Calculated properties

Formula, Case, Theory, Positive-ion energy change on relaxing from the neutral's geometry [eV], Energy change on structural relaxation of the anion after vertical electron attachment [eV]
gaseous TaF3(NH2), name: amidotrifluorotantalum, ωB97M-V//ωB97X-D3(BJ), -1.14, -1.19